First-principles data

With r2SCAN with HSE06 band edges, we obtain for S on N's site in Al11O15N (space group P1) (remark: further charges may be stable) an unpaired electron number in the q = +1 state of 0.00 and an unpaired electron number in the q = 0 state of 1.